First-principles data

PET-MAD-S 1.6+D3(BJ) (machine-learned potential) predicts that the neutral V_B defect in In4GaB2As7 (space group Imm2, no. 44) (28-site supercell, all Δμ = 0 relative to the elemental phases) has a formation energy of 0.36 eV.